{"compound": "Ca₂HfO₄(100) surface", "space_group": "Pbam", "system": "t_film = 11.4 Å", "method": "vdW-DF-C09", "EA [eV]": 2.94}
{"compound": "In₄P₄SZn(112̄0) surface", "space_group": "R3m", "system": "t_film = 4.1 Å", "method": "HSE06 hybrid DFT", "EA [eV]": 3.40}
{"compound": "alpha-silver vanadium trioxide(001) surface", "space_group": "C2/c", "system": "t_film = 7.9 Å", "method": "r2SCAN+D3(BJ)", "EA [eV]": 4.85}
{"compound": "BrFSn", "space_group": "P2₁/m", "system": "2D form, 3-layer stack", "method": "r2SCAN+rVV10", "EA [eV]": 2.23}